First-principles data

Task: estimate the HSE result for orthorhombic Au2SnS2Se (space group Cmc2_1).
Answer: calculated band gap 2.13 eV

Q: What does LDA+SOC give for cubic NbMn2Ga (space group Fm-3m) (AFM stacking of FM (110) layers)?
A: The D(E) averaged from about 0.4 eV below to about 0.4 eV above E_F is 1.004 states/eV per atom, the maximum atom-resolved spin moment is 1.032 μ_B and the largest orbital moment magnitude on any atom is 0.011 μ_B.

Task: estimate the r²SCAN result for IrCuAl (space group Imma) (remark: doubtful: it includes the strain energy of another functional's geometry).
Answer: formation energy per atom -0.22 eV atom⁻¹

Task: estimate the WC result for tetragonal MnRh2In (space group P4/mmm) ((001)-plane biaxial strain: +1%).
Answer: total magnetic moment per atom 1.09 Bohr magnetons per atom

Q: What does HSE give for tetragonal Y6In3O2 (space group I4/mmm)?
A: The V/N is 24.6 A^3/atom.

Task: estimate the LDA (VWN) result for tetragonal TiMnRh2 (space group P4/mmm) (remark: not the ground state).
Answer: calculated band gap 0.00 eV

Q: What does OFR2 give for Rb2AgRhCl6 (space group Fm-3m)?
A: The calculated minimum direct energy gap is 0.722 eV.

Task: estimate the PBEsol+SOC result for tetragonal TaBAsO (space group P4/nmm).
Answer: calculated band gap 0.00 eV

Q: What does HSE give for trigonal RbFeO6I (space group P312) (pressure: 5 GPa)?
A: The reflectance at 589 nm is 10.97 %, the 589 nm refractive index is 1.991, the extinction coefficient κ (λ = 589 nm) is 0.000, the 193 nm refractive index is 1.962 and the extinction coefficient κ (λ = 193 nm) is 0.604.

Q: What does DFT-LDA give for tetragonal Pd4Co5 (space group I4/mmm) (spin-restricted)?
A: The D(E) averaged from about 0.2 eV below to about 0.2 eV above E_F is 2.819 states/eV per atom.

Task: estimate the GAM result for trigonal V4FeAl2O (space group P-3m1).
Answer: V/N 12.2 A^3/atom

Q: What does SevenNet-0 (machine-learned potential) give for tetragonal Rb2ZnF2I2 (space group I4/mmm)?
A: The isotropic shear modulus μ (Hill approximation) is 5.82 GPa, the Young's modulus (Voigt–Reuss–Hill average) is 15.18 GPa, the elastic tensor component C11 is 26.42 GPa, the elastic tensor component C12 is 24.49 GPa, the elastic tensor component C13 is 4.48 GPa and the elastic tensor component C33 is 14.03 GPa.

Task: estimate the PBEsol+D3 result for orthorhombic BaSr2CaS4 (space group Cmmm) ((001)-plane biaxial strain: -1%).
Answer: V/N 26.1 A^3/atom

Task: estimate the HSE result for CuScF4 (space group P-43m) (at 4 GPa).
Answer: calculated band gap 3.12 eV

Q: What does GGA-PBEsol give for Fe3Co3Ni (space group Fmm2)?
A: The formation energy per atom is 0.04 eV atom⁻¹.

Task: estimate the r²SCAN result for rhombohedral Li2SiSO6 (space group R3).
Answer: bulk elastic modulus 125 GPa

Task: estimate the GGA-PBEsol result for monoclinic PbAg2IrF8 (space group P2/m).
Answer: formation energy per atom -1.49 eV atom⁻¹

Q: What does AM05 give for tetragonal FeRu4In5 (space group P4/mmm) (pressure: 10 GPa)?
A: The total magnetic moment per atom is 0.20 Bohr magnetons per atom.

Task: estimate the GGA-PBEsol result for orthorhombic Ti3Mo (space group Immm).
Answer: D(E) averaged from about 0.2 eV below to about 0.2 eV above E_F 1.357 states/eV per atom and average Fermi velocity 2.747 10⁵ m/s

Q: What does GGA-PBEsol give for tetragonal SmAgAuGa2 (space group P4/nmm) (remark: doubtful)?
A: The D(E) averaged from about 0.2 eV below to about 0.2 eV above E_F is 2.853 states/eV per atom.

Task: estimate the OFR2 result for tetragonal NbW2CrN2 (space group P4mm).
Answer: calculated band gap 0.00 eV

Q: What does WC give for orthorhombic CdMgS2 (space group Cmc2_1)?
A: The calculated band gap is 1.13 eV.

Q: What does GGA-PBEsol give for orthorhombic AgCNS (space group Pnnm) (-2% uniaxial strain along [001])?
A: The electron band mass is 0.65 m₀.

Task: estimate the HSE result for tetragonal Ca2Au5Al2 (space group P4/mmm).
Answer: calculated band gap 0.00 eV